Formula & Space group & Functional & Relative spectral weight of the magnetic ions at the poorer edge of that gap [%] \\
\hline
trigonal Zn$_{3}$MnS$_{4}$ & P3m1, No. 156 & PBEsol+DMFT at 600 K & 0.00 \\
orthorhombic FeAlTiO$_{5}$ & Cmc2$_{1}$, No. 36 & PBEsol+DMFT at 600 K & 0.00 \\